We ran DFT-r2SCAN on Ta3NbRu2 (Cmmm) and found that its Re(ε) at 633 nm is 9.9 and its ε″(633 nm) is 38.

When Sr₂RhPtGa₄ (Amm2, no. 38) is calculated with DFT-r2SCAN, the orbital-resolved DOS at E_F for Sr 4d (eV⁻¹ per Sr atom) is 0.38, the orbital-resolved DOS at E_F for Rh 4d (eV⁻¹ per Rh atom) is 0.48, the orbital-resolved DOS at E_F for Pt 5d (eV⁻¹ per Pt atom) is 0.22, the orbital-resolved DOS at E_F for Ga 4s (eV⁻¹ per Ga atom) is 0.052 and the orbital-resolved DOS at E_F for Ga 4p (eV⁻¹ per Ga atom) is 0.43.

We ran DFT-r2SCAN on Ba₄VN₄ (P-1, no. 2) and found that its G-modulus is 18.1 GPa, its E is 46.8 GPa, its Poisson's ratio ν is 0.29, its ρ is 5.31 g/cm³, its incompressibility K is 31.6 GPa and its A^U is 2.9.

We ran r2SCAN+rVV10 on CsTl₂ScCl₆ (R-3, no. 148) and found that its shortest Sc–Cl bond length is 2.49 Å, its shortest Tl–Cl bond length is 3.16 Å and its shortest Cs–Cl bond length is 3.35 Å.

When AuPCl₄ (P2₁/c, no. 14) is calculated with r2SCAN+rVV10, the energy above the convex hull is 0.0 meV per atom, the E_coh per atom is 2.87 eV/atom, the ρ is 3.94 g/cm³ and the spin-orbit-corrected formation energy per atom is -0.761 eV/atom.

We ran r2SCAN+rVV10 on K₂USb₂S₆ (C2/m, no. 12) and found that its calculated electronic band gap is 0.96 eV.

We ran r2SCAN+U on CoRuAsO6 (P-31c) and found that its B/G is 2.01, its longitudinal elastic wave velocity (v_l) is 6.66 km/s, its transverse acoustic velocity is 3.64 km/s, its mean sound speed is 4.06 km/s, its θ_D is 555 K and its minimum lattice thermal conductivity κ_min is 1.6 W/m·K.

We ran DFT-r2SCAN on YPdAl (Pbcm, no. 57) and found that its intraband plasma frequency is 3.26 eV, its v_F,rms is 3.42 ×10⁵ m/s, its bulk resistivity × electron mean free path is 17.7 ×10⁻¹⁶ Ω m², its smallest principal plasma frequency is 2.95 eV, its maximum plasma energy ħω_p is 3.75 eV and its ρ_0λ along the best axis is 13.8 ×10⁻¹⁶ Ω m².